{"formula": "rhombohedral CuO3Ta", "sg": "No. 148", "xc": "r2SCAN", "electric field gradient Vzz at Cu [×10²¹ V/m²]": 4.33, "copper electric field gradient (EFG) asymmetry parameter": 0.00, "abs(CQ) for Cu [MHz]": 23.0, "highest NQR transition frequency for Cu [MHz]": 11.5, "electric field gradient Vzz at Ta [×10²¹ V/m²]": 16.2, "tantalum electric field gradient (EFG) asymmetry parameter": 0.00}
{"formula": "tetragonal Al4La2Pd3Zn", "sg": "No. 115", "xc": "r2SCAN", "electric field gradient Vzz at La [×10²¹ V/m²]": 6.70, "lanthanum electric field gradient (EFG) asymmetry parameter": 0.04, "abs(CQ) for La [MHz]": 33.4, "highest NQR transition frequency for La [MHz]": 7.15, "electric field gradient Vzz at Zn [×10²¹ V/m²]": -3.02, "zinc electric field gradient (EFG) asymmetry parameter": 0.00}
{"formula": "monoclinic K3YF6 (potassium hexafluoroyttrate)", "sg": "No. 14", "xc": "r2SCAN", "electric field gradient Vzz at Y [×10²¹ V/m²]": 2.38, "yttrium electric field gradient (EFG) asymmetry parameter": 0.39}
{"formula": "orthorhombic As4Rh4Sc3", "sg": "No. 71", "xc": "r2SCAN", "electric field gradient Vzz at Rh [×10²¹ V/m²]": 3.94, "rhodium electric field gradient (EFG) asymmetry parameter": 0.80}
{"formula": "orthorhombic CuOSSc", "sg": "No. 17", "xc": "r2SCAN", "electric field gradient Vzz at S [×10²¹ V/m²]": -3.39, "sulfur electric field gradient (EFG) asymmetry parameter": 0.44, "abs(CQ) for S [MHz]": 5.69, "highest NQR transition frequency for S [MHz]": 2.94}
{"formula": "monoclinic Ba4Ir3LaO12", "sg": "No. 12", "xc": "r2SCAN", "electric field gradient Vzz at La [×10²¹ V/m²]": -6.70, "lanthanum electric field gradient (EFG) asymmetry parameter": 0.54, "abs(CQ) for La [MHz]": 33.4, "highest NQR transition frequency for La [MHz]": 6.93}
{"formula": "monoclinic Na2H2P2O7·6H2O", "sg": "No. 15", "xc": "r2SCAN+rVV10", "electric field gradient Vzz at Na [×10²¹ V/m²]": 0.32, "sodium electric field gradient (EFG) asymmetry parameter": 0.37, "abs(CQ) for Na [MHz]": 0.803, "highest NQR transition frequency for Na [MHz]": 0.410, "electric field gradient Vzz at P [×10²¹ V/m²]": 5.54, "phosphorus electric field gradient (EFG) asymmetry parameter": 0.92}
{"formula": "CsNiFe2Cl8", "sg": "C2/m", "xc": "r2SCAN+U+rVV10", "electric field gradient Vzz at Cs [×10²¹ V/m²]": -7.06, "cesium electric field gradient (EFG) asymmetry parameter": 0.77, "abs(CQ) for Cs [MHz]": 0.586, "highest NQR transition frequency for Cs [MHz]": 0.117, "electric field gradient Vzz at Ni [×10²¹ V/m²]": -1.58, "nickel electric field gradient (EFG) asymmetry parameter": 0.21}
{"formula": "trigonal CIn2NTi4", "sg": "No. 164", "xc": "r2SCAN", "electric field gradient Vzz at In [×10²¹ V/m²]": -23.3, "indium electric field gradient (EFG) asymmetry parameter": 0.00, "abs(CQ) for In [MHz]": 435, "highest NQR transition frequency for In [MHz]": 72.4, "electric field gradient Vzz at C [×10²¹ V/m²]": 0.21, "carbon electric field gradient (EFG) asymmetry parameter": 0.00}
{"formula": "Y3Mg3CuZnAl", "sg": "P-6", "xc": "r2SCAN", "electric field gradient Vzz at Cu [×10²¹ V/m²]": 0.65, "copper electric field gradient (EFG) asymmetry parameter": 0.00, "abs(CQ) for Cu [MHz]": 3.46, "highest NQR transition frequency for Cu [MHz]": 1.73, "electric field gradient Vzz at Zn [×10²¹ V/m²]": 0.46, "zinc electric field gradient (EFG) asymmetry parameter": 0.00}
{"formula": "monoclinic O9SbV3", "sg": "No. 9", "xc": "r2SCAN", "electric field gradient Vzz at Sb [×10²¹ V/m²]": -28.0, "antimony electric field gradient (EFG) asymmetry parameter": 0.16, "abs(CQ) for Sb [MHz]": 367, "highest NQR transition frequency for Sb [MHz]": 110}
{"formula": "orthorhombic BaCuO3Y", "sg": "No. 63", "xc": "r2SCAN", "electric field gradient Vzz at Ba [×10²¹ V/m²]": 9.90, "barium electric field gradient (EFG) asymmetry parameter": 0.19, "abs(CQ) for Ba [MHz]": 56.5, "highest NQR transition frequency for Ba [MHz]": 28.4, "electric field gradient Vzz at Y [×10²¹ V/m²]": 11.0, "yttrium electric field gradient (EFG) asymmetry parameter": 0.67}
{"formula": "hexagonal Au3In6Sr2", "sg": "No. 189", "xc": "r2SCAN", "electric field gradient Vzz at Sr [×10²¹ V/m²]": -0.91, "strontium electric field gradient (EFG) asymmetry parameter": 0.00, "abs(CQ) for Sr [MHz]": 6.71, "highest NQR transition frequency for Sr [MHz]": 1.12}
{"formula": "orthorhombic HfPd3Sc2", "sg": "No. 65", "xc": "r2SCAN", "electric field gradient Vzz at Sc [×10²¹ V/m²]": -0.53, "scandium electric field gradient (EFG) asymmetry parameter": 0.92, "abs(CQ) for Sc [MHz]": 2.80, "highest NQR transition frequency for Sc [MHz]": 0.546, "electric field gradient Vzz at Hf [×10²¹ V/m²]": 4.69, "hafnium electric field gradient (EFG) asymmetry parameter": 0.29}
{"formula": "Sc3TiNi8", "sg": "R3m", "xc": "r2SCAN", "electric field gradient Vzz at Ti [×10²¹ V/m²]": -0.16, "titanium electric field gradient (EFG) asymmetry parameter": 0.00, "abs(CQ) for Ti [MHz]": 0.966, "highest NQR transition frequency for Ti [MHz]": 0.207}
{"formula": "cubic HfZn22", "sg": "No. 227", "xc": "r2SCAN", "electric field gradient Vzz at Hf [×10²¹ V/m²]": 0.00}
{"formula": "tetragonal Pt4RhV5", "sg": "No. 123", "xc": "r2SCAN", "electric field gradient Vzz at Rh [×10²¹ V/m²]": 4.46, "rhodium electric field gradient (EFG) asymmetry parameter": 0.00}
{"formula": "trigonal As4GeTe7", "sg": "No. 164", "xc": "r2SCAN+rVV10", "electric field gradient Vzz at Ge [×10²¹ V/m²]": 0.95, "germanium electric field gradient (EFG) asymmetry parameter": 0.00, "abs(CQ) for Ge [MHz]": 4.51, "highest NQR transition frequency for Ge [MHz]": 0.751}
{"formula": "monoclinic O6RhSbSr2", "sg": "No. 14", "xc": "r2SCAN", "electric field gradient Vzz at Sr [×10²¹ V/m²]": -4.90, "strontium electric field gradient (EFG) asymmetry parameter": 0.63, "abs(CQ) for Sr [MHz]": 36.2, "highest NQR transition frequency for Sr [MHz]": 5.83, "electric field gradient Vzz at Rh [×10²¹ V/m²]": -1.03, "rhodium electric field gradient (EFG) asymmetry parameter": 0.39}
{"formula": "cubic Ga6Mg22Sr", "sg": "No. 225", "xc": "r2SCAN", "electric field gradient Vzz at Sr [×10²¹ V/m²]": 0.00, "electric field gradient Vzz at Ga [×10²¹ V/m²]": -2.73, "gallium electric field gradient (EFG) asymmetry parameter": 0.00, "abs(CQ) for Ga [MHz]": 11.3, "highest NQR transition frequency for Ga [MHz]": 5.64}
{"formula": "rhombohedral HfN8Na4U3", "sg": "No. 166", "xc": "r2SCAN", "electric field gradient Vzz at Hf [×10²¹ V/m²]": 24.2, "hafnium electric field gradient (EFG) asymmetry parameter": 0.03, "abs(CQ) for Hf [MHz]": 1970, "highest NQR transition frequency for Hf [MHz]": 422}
{"formula": "triclinic AuCl2S2Se4", "sg": "No. 2", "xc": "r2SCAN+rVV10", "electric field gradient Vzz at S [×10²¹ V/m²]": -27.0, "sulfur electric field gradient (EFG) asymmetry parameter": 0.42, "abs(CQ) for S [MHz]": 45.3, "highest NQR transition frequency for S [MHz]": 23.3, "electric field gradient Vzz at Cl [×10²¹ V/m²]": 18.1, "chlorine electric field gradient (EFG) asymmetry parameter": 0.04}
{"formula": "triclinic C15H9BrCl2O", "sg": "No. 2", "xc": "r2SCAN+rVV10", "electric field gradient Vzz at O [×10²¹ V/m²]": -17.2, "oxygen electric field gradient (EFG) asymmetry parameter": 0.13, "abs(CQ) for O [MHz]": 10.7, "highest NQR transition frequency for O [MHz]": 3.19, "electric field gradient Vzz at Br [×10²¹ V/m²]": 74.3, "bromine electric field gradient (EFG) asymmetry parameter": 0.12}
{"formula": "triclinic C15H10N2S", "sg": "No. 2", "xc": "r2SCAN+rVV10", "electric field gradient Vzz at S [×10²¹ V/m²]": 19.0, "sulfur electric field gradient (EFG) asymmetry parameter": 0.93, "abs(CQ) for S [MHz]": 31.8, "highest NQR transition frequency for S [MHz]": 18.1}